Calculated properties

| formula | space group | system | functional | remark | result | experiment |
|---|---|---|---|---|---|---|
| NiCuAl | I4mm | +1% biaxial strain in the (100) plane | DFT-PBE | - | electronic DOS in a window of about ±0.2 eV centered on the Fermi energy 0.469 states/eV per atom; average Fermi velocity 6.164 10⁵ m/s; E_strain 0.235 meV/atom; ⟨σ∥⟩ (tension positive) 0.322 GPa | - |
| orthorhombic AlFeCo2 | Cmmm, No. 65 | - | MACE-MPA-0 (machine-learned potential) | - | mean atomic volume 12 Å³ per atom | - |
| trigonal ZrSn2S6 | P-3m1, No. 164 | - | PBE+D3(BJ) | - | ΔEf -0.9 eV atom⁻¹ | - |
| orthorhombic MnPt2Fe | Pmmm, No. 47 | - | DFT-PBEsol | - | longest center-to-vertex distance in the Pt coordination polyhedron 2.748 Å | - |
| PbF2 | P212121 | on the lattice of SnF2 | DFT-PBEsol | - | mean nearest-neighbour (NN) spacing 2.327 Å; average distance from the Pb site to its 4 nearest neighbors 2.358 Å | - |
| orthorhombic Mo5Ti3N8 | Pmm2, No. 25 | +3% uniaxial deformation along [001], cell otherwise fixed | revPBE | - | theoretical energy gap 0.0 eV | - |
| GeTe | - | nanosheet | rSCAN | - | ionization potential (IP) 4.4 eV | - |
| In3GaS4 | - | sheet, -0.5% biaxial strain in its plane | DFT-PBE | doubtful | ionization potential (IP) 6.4 eV | - |
| hexagonal Sr2RbAsI2 | P-6m2, No. 187 | - | DFT-PBEsol | - | Debye temperature ΘD from the average sound velocity 172.3 K | - |
| tetragonal Ta4N5 | I4/m, No. 87 | biaxially strained by +2% in the (110) plane | SevenNet-l3i5 (machine-learned potential) | - | E_strain 14.39 meV/atom; ⟨σ∥⟩ (tension positive) 9.966 GPa | - |
| rhombohedral graphite (C) | R-3m, No. 166 | initialized in form 1 of R-3m | rVV10 | doubtful | unit cell dimension c 10.12 Å | a = 2.46, c = 10.03 Å (graphite 3R) |
| cubic Ru | Im-3m, No. 229 | - | RPBE | - | electronic DOS in a window of about ±0.2 eV centered on the Fermi energy 2.078 states/eV per atom; average Fermi velocity 3.541 10⁵ m/s | - |